DFT results

monoclinic Pt5PdAg2 (C2/m, monoclinic), neutral missing palladium atom, 32-atom cell, chemical potentials of the pure elements | PBEsol | defect formation enthalpy ΔHf: 0.9 eV
rhombohedral In4NAs2Sb (R3m, rhombohedral), neutral antisite nitrogen on the arsenic sublattice (site 1 of 2), 32-atom cell, chemical potentials of the pure elements | r²SCAN | defect formation enthalpy ΔHf: 1.6 eV
Sc2Zn2O5 (P-3m1), neutral Zn vacancy, 36-atom cell, from the pure elements | PBEsol | defect formation enthalpy ΔHf: 4.8 eV
tetragonal ScTiPd6 (P4/mmm, tetragonal), neutral missing palladium atom (next to 8 Pd and 4 Ti), 32-atom cell, chemical potentials of the pure elements | r2SCAN+rVV10 | defect formation enthalpy ΔHf: 2.1 eV
monoclinic ordered In0.625Ga0.375P0.5As0.5 (Cm, monoclinic), neutral antisite gallium on the indium sublattice (site 2 of 5), 32-atom cell, chemical potentials of the pure elements | r2SCAN+D3(BJ) | defect formation enthalpy ΔHf: -0.1 eV
tetragonal Pd9GaSn2 (I4mm, tetragonal), neutral missing palladium atom (site 4 of 6), 24-atom cell, chemical potentials of the pure elements | r2SCAN+SOC (remark: doubtful: it includes the strain energy of another functional's geometry) | defect formation enthalpy ΔHf: 0.9 eV
In2Ga3P2Sb3 (Cm), neutral P vacancy (next to 3 Ga and 1 In), 30-atom cell, from the pure elements | r²SCAN (remark: doubtful) | defect formation enthalpy ΔHf: 2.5 eV
trigonal HgZn2SSe2 (P3m1, trigonal), neutral antisite mercury on the zinc sublattice (next to 3 S and 1 Se), 24-atom cell, chemical potentials of the pure elements | vdW-DF3-opt2 (remark: doubtful: it includes the strain energy of another functional's geometry) | defect formation enthalpy ΔHf: 1.0 eV
RuIrCu2Al8 (C222), neutral Cu-on-Al antisite (next to 11 Al, 2 Cu and 2 Ru), 36-atom cell, from the pure elements | MACE-MPA-0 (machine-learned potential) | defect formation enthalpy ΔHf: 1.0 eV
cubic Ba2As (Fm-3m, cubic), neutral missing barium atom, 24-atom cell, As-rich growth conditions | r2SCAN+SOC (remark: doubtful: it includes the strain energy of another functional's geometry) | defect formation enthalpy ΔHf: -0.9 eV
triclinic Zr2TaMoC4 (P1, triclinic), neutral hydrogen interstitial, 32-atom cell, chemical potentials of the pure elements | PET-OMat-S (machine-learned potential) | defect formation enthalpy ΔHf: 1.1 eV
orthorhombic Ti2NbCo3 (Imma, orthorhombic), neutral antisite titanium on the niobium sublattice, 24-atom cell, chemical potentials of the pure elements | HSE06 (remark: doubtful: it includes the strain energy of another functional's geometry) | defect formation enthalpy ΔHf: -0.4 eV
tetragonal BaPtAl6 (P4/mmm, tetragonal), neutral missing platinum atom, 32-atom cell, chemical potentials of the pure elements | SCAN (remark: doubtful: it includes the strain energy of another functional's geometry) | defect formation enthalpy ΔHf: 5.0 eV
monoclinic Li2MnF5 (C2/c, monoclinic), neutral missing fluorine atom (next to 2 Li and 2 Mn), 32-atom cell, chemical potentials of the pure elements | r²SCAN | defect formation enthalpy ΔHf: 4.5 eV
SrGeN2 (P21/c), neutral Sr vacancy, 32-atom cell, from the pure elements | BEEF-vdW (remark: doubtful: it includes the strain energy of another functional's geometry) | defect formation enthalpy ΔHf: 5.6 eV
Zn2SeTe (R3m), neutral Te vacancy (site 1 of 4), 48-atom cell, from the pure elements | r2SCAN+SOC (remark: doubtful: it includes the strain energy of another functional's geometry) | defect formation enthalpy ΔHf: 3.4 eV